DFT results

| crystal | symmetry | system | method | remark | result |
|---|---|---|---|---|---|
| orthorhombic Ti2NbSn | Cmcm, #63 | (001) surface plane, 9.4 Å thick film | DFT (PBEsol) | - | electronic DOS in a window of about ±0.2 eV centered on the Fermi energy 1.118 states/eV per atom |
| monoclinic TiTa2Nb6 | C2/m, #12 | (001) surface plane, 15.1 Å thick film | DFT (r2SCAN) | - | electronic DOS in a window of about ±0.2 eV centered on the Fermi energy 1.347 states/eV per atom |
| tetragonal Hf2TaAu | P4/mmm, #123 | (110) surface plane, 9.5 Å thick film | DFT (PBEsol) | - | electronic DOS in a window of about ±0.2 eV centered on the Fermi energy 1.084 states/eV per atom |
| cubic RuCo2Al | Fm-3m, #225 | - | PBEsol+SOC | - | electronic DOS in a window of about ±0.2 eV centered on the Fermi energy 0.818 states/eV per atom; largest local magnetic moment (spin contribution) 1.451 Bohr magnetons; largest orbital moment magnitude on any atom 0.054 Bohr magnetons |
| MnGa2S4 | R3m | sheet, 1 layer | DFT (LDA) | - | electronic DOS in a window of about ±0.2 eV centered on the Fermi energy 0.354 states/eV per atom; spin polarisation near the Fermi level 3.64 %; largest local magnetic moment (spin contribution) 3.809 Bohr magnetons |
| tetragonal MoIr2Co | I4/mmm, #139 | (100) surface plane, 3.8 Å thick film | r2SCAN+rVV10 | - | electronic DOS in a window of about ±0.2 eV centered on the Fermi energy 1.014 states/eV per atom; largest local magnetic moment (spin contribution) 2.072 Bohr magnetons |
| Au3In2Bi2 | C2/m | (110) surface, 4.1 Å film | optB88-vdW | - | electronic DOS in a window of about ±0.2 eV centered on the Fermi energy 0.541 states/eV per atom |
| YSc2N | R-3m | (11-20) surface, 4.9 Å film | hybrid DFT (HSE06) | - | electronic DOS in a window of about ±0.2 eV centered on the Fermi energy 0.663 states/eV per atom |
| monoclinic NbPt2Pd6 | C2/m, #12 | - | HISS | - | electronic DOS in a window of about ±0.2 eV centered on the Fermi energy 0.483 states/eV per atom |
| tolbachite (CuCl2) | - | 2D form, 1-layer slab | DFT (LDA) | - | electronic DOS in a window of about ±0.2 eV centered on the Fermi energy 1.054 states/eV per atom; largest local magnetic moment (spin contribution) 0.000 Bohr magnetons |
| Rh4PdGa5 | P4/mmm | (101) surface, 11.6 Å film | mBEEF | - | electronic DOS in a window of about ±0.2 eV centered on the Fermi energy 0.449 states/eV per atom |
| NiCu | - | (001)-cut slab, thickness ≈ 8 Å, indexed as {10-11} in the underlying hexagonal cell | DFT (PBEsol) | - | electronic DOS in a window of about ±0.2 eV centered on the Fermi energy 1.225 states/eV per atom; spin polarisation near the Fermi level -41.55 %; largest local magnetic moment (spin contribution) 0.302 Bohr magnetons |
| triclinic AgCu3In | P-1, #2 | (001) surface plane, 18.2 Å thick film | DFT (PBEsol) | - | electronic DOS in a window of about ±0.2 eV centered on the Fermi energy 0.324 states/eV per atom |
| trigonal Nb6C5N | P-31m, #162 | (10-10) surface plane, 13.8 Å thick film | DFT (LDA) | - | electronic DOS in a window of about ±0.2 eV centered on the Fermi energy 0.547 states/eV per atom |
| Ag4In5 | - | (100)-cut slab, thickness ≈ 10 Å, Sn substituted for the outermost In | hybrid DFT (HSE06) | - | electronic DOS in a window of about ±0.2 eV centered on the Fermi energy 0.326 states/eV per atom |
| tetragonal V5Al3 | I-4m2, #119 | - | WC | - | electronic DOS in a window of about ±0.2 eV centered on the Fermi energy 0.723 states/eV per atom |
| orthorhombic YPt2Si | Pnma, #62 | (100) surface plane, 3.6 Å thick film | DFT (LDA) | doubtful | electronic DOS in a window of about ±0.2 eV centered on the Fermi energy 0.600 states/eV per atom |
| GdScGe | I4/mmm | (001) surface, 15.5 Å film | DFT (PBEsol) | - | electronic DOS in a window of about ±0.2 eV centered on the Fermi energy 1.257 states/eV per atom; spin polarisation near the Fermi level -21.03 %; largest local magnetic moment (spin contribution) 7.305 Bohr magnetons |
| HfPd4In3 | I4/mmm | (100) surface, 6.9 Å film | hybrid DFT (HSE06) | - | electronic DOS in a window of about ±0.2 eV centered on the Fermi energy 0.349 states/eV per atom |
| tetragonal HfVGa | P4/nmm, #129 | (100) surface plane, 3.7 Å thick film | hybrid DFT (HSE06) | - | electronic DOS in a window of about ±0.2 eV centered on the Fermi energy 0.808 states/eV per atom |
| orthorhombic CaMg2Cu2 | Cmc21, #36 | (110) surface plane, 8.1 Å thick film | HLE17 | - | electronic DOS in a window of about ±0.2 eV centered on the Fermi energy 0.538 states/eV per atom |
| hexagonal TaCrAlC | P-6m2, #187 | (11-20) surface plane, 7.4 Å thick film | DFT (r2SCAN) | - | electronic DOS in a window of about ±0.2 eV centered on the Fermi energy 0.394 states/eV per atom; spin polarisation near the Fermi level 31.19 % |
| Rh2In3 | - | (0001) film, about 11 Å thick, with Cd for the outermost In | hybrid DFT (HSE06) | - | electronic DOS in a window of about ±0.2 eV centered on the Fermi energy 0.439 states/eV per atom |
| monoclinic Bi3Te2Se2 | C2/m, #12 | (110) surface plane, 8.3 Å thick film | DFT (PBEsol) | - | electronic DOS in a window of about ±0.2 eV centered on the Fermi energy 0.253 states/eV per atom |